Computed values

Crystal; Symmetry; System; Method; Remark; Result
ScNbPS2; R3m; -; PBE+D3(BJ); -; density of states N(E) averaged over approximately E_F ± 0.2 eV 0.452 states/eV per atom
NbWTe4; -; freestanding sheet, uniaxial ε = +3% along the shortest lattice translation; revPBE; doubtful: the average over energy may be far from the value at the Fermi level itself, and can even change the other way; density of states N(E) averaged over approximately E_F ± 0.2 eV 0.668 states/eV per atom
PdRuCo8; P2/m, No. 10; -2% equibiaxial strain in (010); DFT (r2SCAN); -; "density of states N(E) averaged over approximately E_F ± 0.2 eV 0.819 states/eV per atom; spin polarization near the Fermi level -55.06 %; highest spin magnetic moment among all atomic sites 2.007 μB"
NbRu; P4/mmm, No. 123; -; PW91; -; "density of states N(E) averaged over approximately E_F ± 0.2 eV 1.175 states/eV per atom; avg. Fermi velocity v_F 4.641 10⁵ m/s"